{"compound": "amorphous phase of In-Ga-Zn-O with 1:3:6 cation stoichiometry", "system": "O atom (neighbours Ga at 1.84 Å (which has 4 O), Zn at 2.11 Å (4 O), Zn at 2.17 Å (4 O), In at 2.19 Å (5 O)), defect-free, quenched sample 1, 1 eV broadening, energy scale calibrated to ZnO's measured peak", "method": "r²SCAN with a full core hole", "remark": "such values missed their lab check; a learned potential made the glass", "E_onset (O K-edge, σ = 0.25 Mb) [eV]": 532.03, "O K-edge XAS centroid (528–548 eV) [eV]": 538.42, "photon energy of the 1st of 2 absorption maxima at the oxygen K edge [eV]": 533.7, "hν at the 2nd of 2 O K-edge absorption maxima [eV]": 538.1}
{"compound": "reduced-density amorphous InGaZnO4 (ρ = 4.75 g cm⁻³)", "system": "O atom (neighbours Ga at 1.88 Å (which has 4 O), In at 2.14 Å (5 O), In at 2.19 Å (5 O)), defect-free, quenched sample 4, 1 eV broadening, energy scale calibrated to ZnO's measured peak", "method": "r²SCAN with half a core hole", "remark": "such values missed their lab check; a learned potential made the glass", "E_onset (O K-edge, σ = 0.25 Mb) [eV]": 531.60, "O K-edge XAS centroid (528–548 eV) [eV]": 538.63, "photon energy of the 1st of 4 absorption maxima at the oxygen K edge [eV]": 534.1, "hν at the 2nd of 4 O K-edge absorption maxima [eV]": 536.4, "photon energy at the 3rd of 4 O K-edge absorption maxima [eV]": 538.7, "photon energy of the 4th of 4 absorption maxima at the oxygen K edge [eV]": 545.2}
{"compound": "amorphous phase of In-Ga-Zn-O with 3:1:1 cation stoichiometry", "system": "O atom (neighbours Ga at 1.83 Å (which has 4 O), Zn at 1.86 Å (4 O), In at 2.04 Å (5 O); 3.11 Å from the defect) at an O vacancy (charge 0; the missing O was bonded to 1 In and 3 Zn; nearest metals In at 1.2 Å, Zn at 2.0 Å, Zn at 2.4 Å, Zn at 2.8 Å and Zn at 3.3 Å), 1 eV broadening, energy scale calibrated to ZnO's measured peak", "method": "LAK with a full core hole on r²SCAN geometries", "remark": "such values missed their lab check; a learned potential made the glass", "E_onset (O K-edge, σ = 0.25 Mb) [eV]": 532.29, "O K-edge XAS centroid (528–548 eV) [eV]": 538.64, "photon energy hν of the single maximum in the O K-edge photoabsorption cross-section [eV]": 536.2}
{"compound": "amorphous In-Ga-Zn oxide (In:Ga:Zn = 1:2:1)", "system": "O atom (neighbours Ga at 1.93 Å (which has 4 O), Ga at 2.02 Å (4 O), Zn at 2.07 Å (5 O), In at 2.30 Å (5 O); 2.9 Å from the defect) at an O vacancy (charge +2; the missing O was bonded to 2 Ga and 1 Zn; nearest metals Zn at 2.2 Å, Ga at 2.3 Å, Ga at 2.6 Å, Zn at 3.3 Å and Zn at 3.5 Å), 1 eV broadening, energy scale calibrated to ZnO's measured peak", "method": "LAK with a full core hole on r²SCAN geometries", "remark": "such values missed their lab check; a learned potential made the glass", "E_onset (O K-edge, σ = 0.25 Mb) [eV]": 531.79, "O K-edge XAS centroid (528–548 eV) [eV]": 538.55, "photon energy of the 1st of 3 absorption maxima at the oxygen K edge [eV]": 534.5, "hν at the 2nd of 3 O K-edge absorption maxima [eV]": 540.9, "photon energy at the 3rd of 3 O K-edge absorption maxima [eV]": 543.8}